Simulation summary

Compound  Symmetry  System  Theory  Result
SrCa2In2Ge  Cmcm  neutral Ge-site vacancy (V_Ge), 36-atom supercell, elemental reference states  MACE-MPA-0 (machine-learned potential)  E_f 1.74 eV
Fe3Ni  Immm  -  mBEEF  magnetic moment 2.26 Bohr magnetons per atom
Nb3Te4  P6_3/m  -  MGGAC  DOS within ~0.4 eV of EF 0.398 states/eV per atom
Sn2GeSe6  C2/m  two-dimensional structure, thickness of 2 layers  r2SCAN meta-GGA  valence band maximum below the vacuum level 6.12 eV